Simulation summary

Compound; Space group; Functional; Result; measured
LiZnGaAs2; P-4m2; DFT (r2SCAN); "mass density 4.98 g/cm³; energy relative to the most stable decomposition products 37 meV atom⁻¹; E_coh per atom 2.85 eV per atom"; -
ordered In0.5Ga0.5Bi; I-42d; r2SCAN+rVV10; "mass density 7.25 g/cm³; energy relative to the most stable decomposition products 6 meV atom⁻¹; E_coh per atom 2.71 eV per atom; electronic density of states at the Fermi level N(E_F) 0.03 per eV per atom"; -
ScBO3; Cmcm; DFT (r2SCAN); "mass density 3.63 g/cm³; energy relative to the most stable decomposition products 28 meV atom⁻¹; E_coh per atom 6.99 eV per atom"; ScBO3 (calcite, R-3c): density 3.47 g/cm³ (X-ray)
Ca3SnS4; Pm-3m; DFT (r2SCAN); "mass density 3.25 g/cm³; energy relative to the most stable decomposition products 26 meV atom⁻¹; E_coh per atom 4.61 eV per atom"; -
YMnBi2; P-3m1; DFT (r2SCAN); "mass density 8.28 g/cm³; energy relative to the most stable decomposition products 104 meV atom⁻¹; E_coh per atom 3.46 eV per atom; electronic density of states at the Fermi level N(E_F) 0.43 per eV per atom"; -
ScPd2Zn; I4/mmm; DFT (r2SCAN); "mass density 8.60 g/cm³; energy relative to the most stable decomposition products -11 meV atom⁻¹; E_coh per atom 4.23 eV per atom; electronic density of states at the Fermi level N(E_F) 0.37 per eV per atom"; -
CrB2; P6_3/mmc; DFT (r2SCAN); "mass density 5.26 g/cm³; energy relative to the most stable decomposition products 11 meV atom⁻¹; E_coh per atom 5.63 eV per atom; electronic density of states at the Fermi level N(E_F) 0.31 per eV per atom"; CrB2 (AlB2 type, P6/mmm): density 5.16 g/cm³ (X-ray)
VAs2O5; C2/c; r2SCAN+U; "mass density 4.06 g/cm³; energy relative to the most stable decomposition products 21 meV atom⁻¹"; -